{"compound": "CuMgInTe3", "space_group": "Cm", "method": "r2SCAN+rVV10", "electric field gradient Vzz at Cu [×10²¹ V/m²]": -1.57, "electric field gradient asymmetry η at the copper nucleus": 0.98, "absolute value of the nuclear quadrupole coupling constant of copper [MHz]": 8.37, "highest-frequency Cu NQR line [MHz]": 4.81, "electric field gradient Vzz at Mg [×10²¹ V/m²]": -0.39, "electric field gradient asymmetry η at the magnesium nucleus": 0.76}
{"compound": "Y2ScZrO", "space_group": "P4/mmm", "method": "r2SCAN meta-GGA", "C_abs/V of a small sphere in water (400–700 nm) [μm²/μm³]": 21, "C_abs/V of a small sphere in water (700–1350 nm) [μm²/μm³]": 6.1}